Computed values

According to r²SCAN, the (100) surface plane of epsilon-AuSn2 (t_film = 7.1 Å) has a WF of 4.14 eV.
At the PBE level, an Al atom occupying a Cd lattice site (Al_Cd) in sphalerite-type CdSe (substituted fraction x = 1/16) shows a unit-cell edge length a of 6.196 Å, a mean dopant-site bond length (CN = 4) of 2.462 Å and a ΔV_atom/V_atom of -0.281 %.
At the SevenNet-l3i5 (machine-learned potential) level, Y2NiPtSb2 in P-4m2 shows a mean atomic volume of 22.9 Å3/atom.
According to LDA, InGa2Al2As5 in R3m (remark: doubtful: it includes the strain energy of another functional's geometry) has an E_f of -0.35 eV atom⁻¹.